First-principles data

Compound; Method; Remark; Thermochemical threshold energy at 0 K [eV]
reaction In(CF₃)(g) + e⁻ → In(g) + CF₃⁺(g) + 2e⁻; B2GP-PLYP-D3(BJ)//ωB97X-D3(BJ); not checked against measurements; 11.50
gas-phase dissociative electron attachment e⁻ + TiCpF3 → TiF3 + Cp⁻; r²SCAN-D4//ωB97X-D3(BJ); not checked against measurements; 1.58